compound  system  theory  remark  result
5-atom cobalt cluster on the bare (110) surface of rutile TiO₂  lowest form found, unreacted with the surface  r²SCAN+rVV10  this method missed its lab check; an atom lies within the surface; includes the cost of raising sunken adatoms to the surface; depends on the slab's thickness  energy gain per atom on clustering of isolated adatoms (positive if clustering is favorable) -0.03 eV; energy required to detach a single atom from the cluster onto the bare surface as an isolated adatom 0.35 eV
a 2-atom Au cluster on monolayer MoSe2  lowest form found, unreacted with the surface  DFT-PBEsol  the same calculation in r2SCAN+rVV10 missed its lab check  energy gain per atom on clustering of isolated adatoms (positive if clustering is favorable) 0.87 eV; energy required to detach a single atom from the cluster onto the bare surface as an isolated adatom 1.74 eV; formation energy per atom with respect to bulk metal 1.76 eV; mean adsorption energy per atom relative to free atoms (positive = exothermic) 1.98 eV
a 5-atom Pd cluster on Ir(111)  lowest form found, unreacted with the surface  r²SCAN+rVV10  this method missed its lab check  energy gain per atom on clustering of isolated adatoms (positive if clustering is favorable) 0.27 eV; energy required to detach a single atom from the cluster onto the bare surface as an isolated adatom 0.46 eV; mean adsorption energy per atom relative to free atoms (positive = exothermic) 4.28 eV; fragmentation energy into adsorbed clusters of 3 and 2 atoms 0.64 eV
Al_4/RuAl(110) (clean surface)  lowest form found, unreacted with the surface  r²SCAN+rVV10  this method missed its lab check; a larger cell may hold a lower, longer shape; the program warned about an electronic state; the slab's magnetism may be an artefact  energy gain per atom on clustering of isolated adatoms (positive if clustering is favorable) -0.03 eV; energy required to detach a single atom from the cluster onto the bare surface as an isolated adatom -0.25 eV; formation energy per atom with respect to bulk metal -0.77 eV; mean adsorption energy per atom relative to free atoms (positive = exothermic) 4.50 eV; fragmentation energy into adsorbed clusters of 2 and 2 atoms -0.26 eV
6-atom magnesium cluster adsorbed on the α-cristobalite SiO₂(101) surface bearing 2.4 trimethylsiloxy and 2.4 OH groups per nm²  lowest form found, unreacted with the surface  DFT-PBEsol  the same calculation in r2SCAN+rVV10 missed its lab check; an atom lies within the surface; may include a change of the surface itself; includes the cost of raising sunken adatoms to the surface; rests on an intact structure that is metastable against reacting with the surface  energy gain per atom on clustering of isolated adatoms (positive if clustering is favorable) 0.46 eV; energy required to detach a single atom from the cluster onto the bare surface as an isolated adatom 0.74 eV
a 4-atom Au cluster on monolayer MoTe2  lowest form found, unreacted with the surface  rev-vdW-DF2  the same calculation in r2SCAN+rVV10 missed its lab check  energy gain per atom on clustering of isolated adatoms (positive if clustering is favorable) 0.91 eV; energy required to detach a single atom from the cluster onto the bare surface as an isolated adatom 1.53 eV; formation energy per atom with respect to bulk metal 1.19 eV; mean adsorption energy per atom relative to free atoms (positive = exothermic) 2.18 eV; fragmentation energy into adsorbed clusters of 2 and 2 atoms 1.14 eV
Sn 4-atom cluster on dimerized Si(100)-(2×1) carrying a single H on every dimer atom  lowest form found, unreacted with the surface  DFT-PBEsol  the same calculation in r2SCAN+rVV10 missed its lab check; the intact adatom is only metastable; rests on an intact structure that is metastable against reacting with the surface  energy gain per atom on clustering of isolated adatoms (positive if clustering is favorable) 1.04 eV; energy required to detach a single atom from the cluster onto the bare surface as an isolated adatom 1.85 eV
a 6-atom In cluster on bare cubic TaN(100), distorted  lowest form found, unreacted with the surface  RPBE  the same calculation in r2SCAN+rVV10 missed its lab check; a soft, vacancy-free slab, unlike the real crystal  energy gain per atom on clustering of isolated adatoms (positive if clustering is favorable) 0.28 eV; energy required to detach a single atom from the cluster onto the bare surface as an isolated adatom 0.47 eV; mean adsorption energy per atom relative to free atoms (positive = exothermic) 1.92 eV; fragmentation energy into adsorbed clusters of 4 and 2 atoms 0.37 eV; fragmentation energy into adsorbed clusters of 3 and 3 atoms 0.38 eV
Rh_4 cluster on the hydroxylated (1̄11) surface of monoclinic HfO₂ with 2.3 nm⁻² terminal OH and 2.3 nm⁻² bridging OH  lowest form found, unreacted with the surface  DFT-PBEsol  the same calculation in r2SCAN+rVV10 missed its lab check; may include a change of the surface itself; rests on an intact structure that is metastable against reacting with the surface  energy gain per atom on clustering of isolated adatoms (positive if clustering is favorable) 0.84 eV; energy required to detach a single atom from the cluster onto the bare surface as an isolated adatom 2.34 eV
cobalt cluster (n = 3) on a bare monoclinic-phase WO₃(001) substrate  lowest form found, unreacted with the surface  rev-vdW-DF2  the same calculation in r2SCAN+rVV10 missed its lab check; may include a change of the surface itself; an atom lies within the surface  energy gain per atom on clustering of isolated adatoms (positive if clustering is favorable) -0.06 eV; energy required to detach a single atom from the cluster onto the bare surface as an isolated adatom -0.17 eV
4-atom In cluster on the bare, p(2×2)-reconstructed Ge(100) surface with buckled dimers  lowest form found, unreacted with the surface  r²SCAN+rVV10  this method missed its lab check  energy gain per atom on clustering of isolated adatoms (positive if clustering is favorable) 0.35 eV; mean adsorption energy per atom relative to free atoms (positive = exothermic) 2.88 eV; fragmentation energy into adsorbed clusters of 2 and 2 atoms 0.07 eV
2-atom Mg cluster on hydroxylated α-Al₂O₃(0001), with 15.3 bridging OH per nm²  lowest form found, unreacted with the surface  rev-vdW-DF2  the same calculation in r2SCAN+rVV10 missed its lab check; the flat form isn't level  energy gain per atom on clustering of isolated adatoms (positive if clustering is favorable) -0.05 eV; energy required to detach a single atom from the cluster onto the bare surface as an isolated adatom -0.10 eV; formation energy per atom with respect to bulk metal 1.01 eV; mean adsorption energy per atom relative to free atoms (positive = exothermic) 0.36 eV
Re_2/MgO(100) (clean surface)  lowest form found, unreacted with the surface  HSE06+D3(BJ)//r²SCAN+rVV10  the same calculation in r2SCAN+rVV10 missed its lab check  energy gain per atom on clustering of isolated adatoms (positive if clustering is favorable) 1.52 eV; energy required to detach a single atom from the cluster onto the bare surface as an isolated adatom 3.04 eV; mean adsorption energy per atom relative to free atoms (positive = exothermic) 2.57 eV
a 3-atom Sb cluster on bare NiAl(110)  lowest form found, unreacted with the surface  RPBE  the same calculation in r2SCAN+rVV10 missed its lab check  energy gain per atom on clustering of isolated adatoms (positive if clustering is favorable) 0.07 eV; energy required to detach a single atom from the cluster onto the bare surface as an isolated adatom 0.13 eV; mean adsorption energy per atom relative to free atoms (positive = exothermic) 3.06 eV
Fe 4-atom cluster supported on TiN(111) with a complete F layer occupying the next layer of N sites  lowest form found, unreacted with the surface  r²SCAN+rVV10  this method missed its lab check; rests on an intact structure that is metastable against reacting with the surface; an idealized termination  energy gain per atom on clustering of isolated adatoms (positive if clustering is favorable) 1.48 eV; energy required to detach a single atom from the cluster onto the bare surface as an isolated adatom 2.56 eV; formation energy per atom with respect to bulk metal 2.83 eV; mean adsorption energy per atom relative to free atoms (positive = exothermic) 2.05 eV; fragmentation energy into adsorbed clusters of 2 and 2 atoms 3.48 eV
a 3-atom Mg cluster on bare GaAs(110)  lowest form found, unreacted with the surface  rev-vdW-DF2  the same calculation in r2SCAN+rVV10 missed its lab check; may include a change of the surface itself; the flat form isn't level  energy gain per atom on clustering of isolated adatoms (positive if clustering is favorable) 0.00 eV; energy required to detach a single atom from the cluster onto the bare surface as an isolated adatom 0.33 eV; formation energy per atom with respect to bulk metal 0.08 eV; mean adsorption energy per atom relative to free atoms (positive = exothermic) 1.29 eV
a 5-atom In cluster on bare TiC(100)  lowest form found, unreacted with the surface  RPBE  the same calculation in r2SCAN+rVV10 missed its lab check; a larger cell may hold a lower, longer shape  energy gain per atom on clustering of isolated adatoms (positive if clustering is favorable) 0.28 eV; energy required to detach a single atom from the cluster onto the bare surface as an isolated adatom 0.51 eV; mean adsorption energy per atom relative to free atoms (positive = exothermic) 1.91 eV; fragmentation energy into adsorbed clusters of 3 and 2 atoms 1.00 eV
Ta_5/TaC(100) (clean surface)  lowest form found, unreacted with the surface  r²SCAN+rVV10  this method missed its lab check; the intact adatom is only metastable  energy gain per atom on clustering of isolated adatoms (positive if clustering is favorable) 1.67 eV; energy required to detach a single atom from the cluster onto the bare surface as an isolated adatom 1.43 eV
Nb_3/InP(110) (clean surface)  lowest form found, including any reaction with the surface  rev-vdW-DF2  the same calculation in r2SCAN+rVV10 missed its lab check; may include a change of the surface itself; an atom lies within the surface; it reacts with the surface, and a lower structure may well be missing  energy gain per atom on clustering of isolated adatoms (positive if clustering is favorable) 0.39 eV
a 2-atom Pd cluster on bare β-Si3N4(0001)  lowest form found, unreacted with the surface  r²SCAN+rVV10  this method missed its lab check; the surface is metastable, as it has a lower form  energy gain per atom on clustering of isolated adatoms (positive if clustering is favorable) 0.04 eV; energy required to detach a single atom from the cluster onto the bare surface as an isolated adatom 0.08 eV; mean adsorption energy per atom relative to free atoms (positive = exothermic) 4.38 eV
cluster of 5 Mn atoms on bare CoSi₂(111) ending in Si-Co-Si  lowest form found, unreacted with the surface  RPBE  the same calculation in r2SCAN+rVV10 missed its lab check; the flat form isn't level  energy gain per atom on clustering of isolated adatoms (positive if clustering is favorable) -0.67 eV; energy required to detach a single atom from the cluster onto the bare surface as an isolated adatom -1.49 eV; mean adsorption energy per atom relative to free atoms (positive = exothermic) 3.26 eV
a 6-atom Pd cluster on bare RuO2(110)  lowest form found, unreacted with the surface  DFT-PBEsol  the same calculation in r2SCAN+rVV10 missed its lab check; the slab's magnetism may be an artefact  energy gain per atom on clustering of isolated adatoms (positive if clustering is favorable) 0.90 eV; energy required to detach a single atom from the cluster onto the bare surface as an isolated adatom 0.67 eV; formation energy per atom with respect to bulk metal 1.04 eV; mean adsorption energy per atom relative to free atoms (positive = exothermic) 3.41 eV; fragmentation energy into adsorbed clusters of 4 and 2 atoms 1.42 eV; fragmentation energy into adsorbed clusters of 3 and 3 atoms 1.90 eV
Pt_2/(2×1)-O/W(110) (θ_O = 0.5 ML, O at 3-fold hollow sites)  lowest form found, unreacted with the surface  r²SCAN+rVV10  this method missed its lab check; rests on an intact structure that is metastable against reacting with the surface  energy gain per atom on clustering of isolated adatoms (positive if clustering is favorable) 0.06 eV; energy required to detach a single atom from the cluster onto the bare surface as an isolated adatom 0.12 eV; formation energy per atom with respect to bulk metal 0.25 eV; mean adsorption energy per atom relative to free atoms (positive = exothermic) 5.86 eV
molybdenum cluster (n = 2) on a bare monoclinic-phase ZrO₂(1̄11) substrate  lowest form found, unreacted with the surface  r²SCAN+rVV10  this method missed its lab check; rests on an intact structure that is metastable against reacting with the surface  energy gain per atom on clustering of isolated adatoms (positive if clustering is favorable) 1.40 eV; energy required to detach a single atom from the cluster onto the bare surface as an isolated adatom 2.80 eV